First-principles data

## C6H9NO6 in No. 9
r²SCAN+rVV10 results
C 2p orbital occupancy per atom: 2.4
C 2p-band center vs. VBM (occupied states): -5.20 eV
H 1s orbital occupancy per atom: 0.6
H 1s-band center vs. VBM (occupied states): -5.64 eV
O 2p orbital occupancy per atom: 4.7
O 2p-band center vs. VBM (occupied states): -2.90 eV

## BaMg2AuGe in I4mm
r2SCAN results
Ba 5p orbital occupancy per atom: 6.0
centroid of the occupied Ba 5p PDOS (EF = 0): -13.64 eV
Au 5d orbital occupancy per atom: 9.8
centroid of the occupied Au 5d PDOS (EF = 0): -4.76 eV
Ge 4s orbital occupancy per atom: 1.8
centroid of the occupied Ge 4s PDOS (EF = 0): -8.08 eV